[r2SCAN meta-GGA] Ca2Zn16Al (space group R3m): interband contribution to ε2 at 3 eV = 15, interband contribution to ε2 at 5 eV = 3.7
[r²SCAN+rVV10] monoclinic C17H19ClN2O3 (space group C2): shear modulus = 6.0 GPa, tensile modulus = 16.2 GPa, Poisson's ratio ν = 0.34, calculated density = 1.50 g/cc, inverse volume compressibility = 16.1 GPa, universal anisotropic index = 1.8